Simulation summary

Crystal, Space group, Case, Functional, Remark, Result
α-cristobalite SiO2(101) with 4.9 Si-CH3 per nm², -, "etch step (*O)3Si(CH3) + HF(g) + NH3(g) → (*O)3SiF + CH4(g) + NH3(g) (HF replacing CH3, with NH3 as the proton's relay), periodic slab with a lateral area of 1.63 nm²", transition-state theory on r2SCAN+rVV10, this method missed its lab check on barriers, log₁₀[k(25 °C)/s⁻¹] for reaction from the adsorbed complex -13.0; log₁₀[k(250 °C)/s⁻¹] for reaction from the adsorbed complex -2.3; log₁₀[k(600 °C)/s⁻¹] for reaction from the adsorbed complex 3.4
"two-step (AB) thermal ALD of Rh on single-crystal Rh(100), A = Rh(CH2CHCH2)(CO)2, B = O3", -, "doses: 10 Pa for 2 s then 100 Pa for 10 s, with 5 s purges", a mean-field microkinetic model on RPBE//rev-vdW-DF2 (worse than guessing on published processes), "this model missed its lab check; the model has no sink for the precursor's carbon, so any that stays limits growth; saturation is unsure, as dense layers rebuild the surface", onset temperature of the ALD window in a scan from 50 to 400 °C 100 °C
AlI3 adsorbed on Al-terminated Al3Ti(110) precovered with 15.0 F per nm², -, simulation cell of 1.4 nm² in the surface plane, optB88-vdW//rev-vdW-DF2, the same calculation in rev-vdW-DF2 missed its lab check on clean surfaces; the surface itself rearranges; it may split as it lands; the layer has a lower arrangement that the search missed; may include a further rebuilding of the surface, adsorbate binding energy (negative = attractive) -1.30 eV
4H-silicon carbide, P6_3mc, "complex formed by a vanadium atom occupying a silicon lattice site and a carbon antisite on the silicon site, minimum-energy configuration at every charge state", r²SCAN, not checked against measurements, "ΔV_rel (q = +1, E_F = E_V) -7.6 Å3; Ω_rel for q = +1 with E_F at the conduction-band minimum -7.3 Å3; dΔE_f/dε for (001) in-plane biaxial strain (positive in tension), q = +1, ε_F = 0 at the VBM 175 meV/%; slope of defect formation energy vs. tensile strain, uniaxial stress along [100], charge +1, Fermi level at the valence band edge 70 meV/%"
F/AlN(0001) at θ = 0.75 F per surface Al, -, "C atom (bonded to H and 2 C) of intact adsorbed acetylacetone (enol), surface coverage 1.00 nm⁻²", HSE06 ΔSCF on r2SCAN+rVV10 geometries, not checked against measurements; the slab has an unscreened polarization field; a bond of the surface opens, ΔBE(C 1s) vs. C bonded to H and 2 C in Hacac(g) 0.77 eV
second transition state in the aqueous cleavage of the Si-Ge bond of SiH2(OH)-GeH3 (a cluster model of SiGe) by HF2⁻ with NH4⁺, -, "3 further explicit waters, etchant at 1 mol/L, its parts already together, associative path; at this point: Si-Ge breaks", ωB97M-V/SMD//B3LYP-D4, -, Wiberg bond index of the Si–Ge bond to the leaving group 0.15; IAO charge on the central Si atom 1.40 e; IAO partial charge of the leaving germanium atom -0.39 e
amorphous In-Ga-Zn-O (In:Ga:Zn = 1:2:1), -, "Ga atom (bonded to 4 O; 3.66 Å from the defect) at an O vacancy (charge 0; the missing O was bonded to 2 Ga and 1 Zn; nearest metals Ga at 1.6 Å, Ga at 1.9 Å, Zn at 2.6 Å, Ga at 3.0 Å and Ga at 3.1 Å)", r²SCAN, not checked against measurements; a learned potential made the glass; with the core hole its sign may differ, "initial-state Ga 1s binding energy relative to the average for gallium in the defect-free film 0.06 eV; ΔE_B(Ga 1s, initial state) with respect to the same site in the defect-free cell -0.25 eV"
β-Si3N4(0001) surface terminated with 6.0 NH2 and 6.0 NH per nm², -, "band of the Si-N stretch of NH bonded to Hf and Si (one mode per cell) at the reacting site after the step N-H* + Hf(NEtMe)4 → N-Hf(NEtMe)3* + HNEtMe, lateral cell size 1.5 nm²", GGA-PBEsol, such values missed their lab check in r2SCAN+rVV10; the product may have lower forms, ω_harm 867 cm^-1
formation of NH3 and ZrF3Cl from HCl and ZrF3(NH2) in aqueous solution, -, "1 mol dm⁻³ in pure water, undissociated forms, no explicit solvent", PBE0-D3(BJ)/SMD//B3LYP-D4, checked against only a few measurements, free-energy change ΔG from reactants to products at 25 °C -87.0 kJ/mol
Mo(110) slab with a p(2×1) array of O adatoms in threefold-coordinated hollows (½ monolayer), -, "C atom (in C12H30HfN3; bonded to 2 H, N and C; one of 6 alike) of reacted Hf(NEt2)4 (split into C12H30HfN3 (on O) and C4H10N (on Mo)), surface coverage 0.55 nm⁻²", r2SCAN+rVV10, other products may be lower, shortest C–H bond 1.09 Å; longest C-H bond distance 1.10 Å; r(C-N) 1.46 Å; length of the C–C bond 1.53 Å; Δz above the uppermost heavy atom of the adsorbate-free surface 3.3 Å
reaction HCOOH* → HCO* + OH* on Ru(10-15) precovered with 1.2 chd per nm², -, "1.69 nm² cell, chd: 1,3-cyclohexadiene", harmonic transition-state theory on rev-vdW-DF2, this method missed its lab check on clean surfaces' barriers, log10 k_f(200 °C) in s⁻¹ 8.9; log10 k_f(300 °C) in s⁻¹ 9.7; log10 k_f(400 °C) in s⁻¹ 10.2; base-10 logarithm of the per-site reverse rate constant in s⁻¹ at 300 °C and unit coverages 1.9
[Ce(SO4)(H2O)7]²⁺ + SO4²⁻ = [Ce(SO4)2(H2O)5] + 2 H2O (aqueous), -, "ligand, in any protonation state: sulfate", ωB97M-V/C-PCM//B3LYP-D4 with no outer waters, the same calculation in ωB97M-V/SMD missed its lab check, log₁₀ K_bind (25 °C) 27.9
amorphous InGaZnO4 with 6.9 OH/nm², -, "reaction O-Zr(C5H5)(NMe2)2* + H2O → O-Zr(C5H5)(NMe2)(OH)* + HNMe2 (co-reactant's ligand exchange; following O-H* + ZrCp(NMe2)3 → O-Zr(C5H5)(NMe2)2* + HNMe2; the grafted Zr is bonded to two O of the surface), 1.16 nm² slab cell", r2SCAN+rVV10, not checked against measurements; one patch of a glass that a learned potential made, "adsorption energy before reaction (negative if bound) -0.99 eV; energy of reaction between isolated reactants and isolated products 0.56 eV; E(separated products, best site found) − E(separated reactants) -0.52 eV; pre-desorption reaction energy, from separated reactants to adsorbed products -1.16 eV; desorption energy E_des (gaseous product) 1.71 eV"
amorphous In-Ga-Zn-O (In:Ga:Zn = 5:1:6), -, "O atom (bonded to 2 In and 3 Zn at 1.98 to 2.38 Å), melt-quench model no. 6, without defects", LAK on r2SCAN geometries, such values missed their lab check; a learned potential made the glass, ¹⁷O quadrupole coupling C_Q (eQV_zz/h) 2.50 MHz
"H2O2 oxidation of the Si-Si bond in SiF3-SiF3, a cluster model of silicon, in water", -, "3 extra explicit H2O, [etchant] = 1 M, multistep oxidation pathway", ωB97M-V/SMD//B3LYP-D4, "this method missed its lab check; in ωB97M-V/SMD it lies below a neighboring minimum, so is no barrier from that side", "relative Gibbs energy of TS1 (Si-O formation, 25 °C, separated reactants taken as zero) 1.8 kJ/mol; Gibbs energy of the second transition state relative to the separated reactants (25 °C) 1.5 kJ/mol; free energy of the fourth TS referenced to the isolated reactants, Si-O forming, H transferred, T = 25 °C -12.9 kJ/mol"
CH3OH adsorbed on the (211) face of iridium with an existing adlayer of 1.6 EtCp/nm², -, simulation cell of 1.82 nm² in the surface plane, rev-vdW-DF2, this method missed its lab check on clean surfaces; the clean surface's cell may differ in width, adsorption energy difference from the bare surface (positive if weaker) 0.15 eV